formula & case & method & remark & quadrupole coupling C_Q of ¹¹⁵In [MHz] \\
\hline
amorphous InGaZnO₄ with a low mass density of 5.53 g cm⁻³ & In atom (bonded to 4 O at 2.01 to 2.14 Å), pristine, quenched model 7 & r2SCAN with semicore states & such values missed their lab check, which had only other elements; a learned potential made the glass & 347 \\